{"compound": "1T-palladium ditelluride", "system": "Br-on-Te substitution, 1/18 substitution", "method": "r²SCAN+rVV10", "remark": "doubtful: it includes the strain energy of another functional's geometry", "ΔE_sub [eV]": -0.19}
{"compound": "monoclinic LaMg2Pt2", "space_group": "#10", "system": "Ca-on-Mg substitution, 1/12 substitution", "method": "HSE", "remark": "doubtful: it includes the strain energy of another functional's geometry", "ΔE_sub [eV]": 0.84}
{"compound": "cubic Al8Cu3Ru", "space_group": "#221", "system": "Cd-on-Al substitution, 1/32 substitution", "method": "HSE", "ΔE_sub [eV]": 1.03}
{"compound": "InSbO3", "space_group": "R3m", "system": "Pb substituting for Sb, 1 in 7", "method": "r²SCAN+rVV10", "ΔE_sub [eV]": 2.01}
{"compound": "CuAu-ordered CuInS2", "space_group": "P-4m2", "system": "Hf substituting for In, 1 in 8", "method": "rMS-RPBEl", "remark": "doubtful: it includes the strain energy of another functional's geometry", "ΔE_sub [eV]": -1.06}
{"compound": "gahnite (zinc aluminate)", "system": "S-on-O substitution, 1/16 substitution", "method": "DFT-LDA", "remark": "doubtful: it includes the strain energy of another functional's geometry", "ΔE_sub [eV]": 4.95}
{"compound": "Pd3AuSb8", "space_group": "R-3", "system": "Pb substituting for Sb (next to 1 Au, 2 Pd and 1 Sb), 1 in 16", "method": "PET-MAD-S 1.6 (machine-learned potential)", "ΔE_sub [eV]": 0.18}
{"compound": "tetragonal La2SSe", "space_group": "#123", "system": "Te-on-S substitution, 1/8 substitution", "method": "PET-MAD-S 1.6 (machine-learned potential)", "ΔE_sub [eV]": 1.27}
{"compound": "YSnSe2O", "space_group": "Cmme", "system": "Gd substituting for Y, 1 in 6", "method": "PET-OMat-S (machine-learned potential)", "remark": "doubtful: it includes the strain energy of another functional's geometry", "ΔE_sub [eV]": 0.10}
{"compound": "Ag3CuAl2", "space_group": "P3m1", "system": "Zn substituting for Al (site 2 of 2), 1 in 8", "method": "DFT-LDA", "remark": "doubtful: it includes the strain energy of another functional's geometry", "ΔE_sub [eV]": -0.07}
{"compound": "tetragonal C6NbTa3V2", "space_group": "#99", "system": "Zr-on-vanadium substitution (site 1 of 2), 1/8 substitution", "method": "MACE-MPA-0 (machine-learned potential)", "ΔE_sub [eV]": -1.34}
{"compound": "D019 Co3W", "system": "Ir-on-W substitution, 1/6 substitution", "method": "GGA-PBEsol", "ΔE_sub [eV]": 1.06}
{"compound": "trigonal B2Pt6Y", "space_group": "#162", "system": "Ga-on-B substitution, 1/6 substitution", "method": "r²SCAN", "ΔE_sub [eV]": 1.49}
{"compound": "zinc gallate spinel", "system": "W-on-Zn substitution, 1/4 substitution", "method": "GGA-PBEsol", "ΔE_sub [eV]": 5.87}
{"compound": "monoclinic niobium diarsenide (NbAs2)", "space_group": "#12", "system": "Mn-on-Nb substitution, 1/16 substitution", "method": "PET-OMat-S (machine-learned potential)", "ΔE_sub [eV]": 1.45}
{"compound": "Ba2Au2SnAs", "space_group": "P-6m2", "system": "Zn substituting for As, 1 in 4", "method": "vdW-DF3-opt2", "remark": "doubtful: it includes the strain energy of another functional's geometry", "ΔE_sub [eV]": 0.96}